| Crystal | Case | Theory | Remark | Activation energy Ea (reference: reactants adsorbed separately) [eV] |
|---|---|---|---|---|
| the reaction Ru(EtCp)(dmpd)* + O* → Ru(CH3C(CH)CHC(CH2)CH3)(EtCp)* + OH* on Ru(10-15) | dmpd: 2,4-dimethylpentadienyl | r²SCAN+rVV10//rev-vdW-DF2 | the same calculation in rev-vdW-DF2 missed its lab check; a lower minimum lies just before the saddle | 0.18 |